Simulation summary

At the DFT-PBEsol level, Pt3Pd3CoMn (Pmm2) (in the MnCoPd3Ni3 lattice) shows a net magnetic moment μ of 0.9 μ_B/atom.